Compound & Symmetry & Case & Functional & ΔE relative to the R3m ordered structure (40% unlike pairs) [meV/atom] \\
\hline
NaBiS2 & R3m & R3m order with 55% unlike pairs & GGA-PBEsol & 25.22 \\
AlGa2B2As5 & No. 160 & R3m ordering, 30% unlike pairs & HSE & 1.979 \\
ZnHg2MgTe4 & No. 160 & R3m ordering, 10% unlike pairs & GGA-PBEsol & -2.612 \\
Ge2SeTe & No. 8 & - & r2SCAN+rVV10 & 5.697 \\